compound	symmetry	case	functional	remark	result
PtCa₂O₄	Pbam	Vac_O (q = 0) (next to 4 Ca and 1 Pt), 28-atom supercell	HSE06	-	calculated maximum gap around the Fermi energy 2.393 eV; calculated energy gap between occupied and unoccupied states 2.393 eV
HgCd₂SSe₂	I-4m2	-	Stillinger-Weber (force field)	-	average volume per atom 26.9 Å³/atom
WNb	P4/nmm	-	HSE06	doubtful: it includes the strain energy of another functional's geometry	ΔHf -0.04 eV atom⁻¹
In₈Te₂Se₃S₃	Cm	2D form, 2L	r²SCAN+D3(BJ)-ATM	doubtful	ionization energy 5.53 eV
RhCo2	P4/nmm	(100) surface, 3.9 Å film	r2SCAN	-	WF 4.32 eV
SnB2O3F2	P31m	-	rVV10	-	ΔHf -2.48 eV atom⁻¹
Mo₂Hf₂C₃	P-1	Vac_C (q = 0) (next to 3 Hf and 3 Mo), 35-atom supercell	HSE06	-	D(E) averaged from about 0.4 eV below to about 0.4 eV above EF 0.337 states/eV per atom
Ga₄Pd₃PtCa₂	C222	Cd_Ga (site 2 of 3), 1 out of 12	GAM	doubtful: it includes the strain energy of another functional's geometry	substitution energy 0.59 eV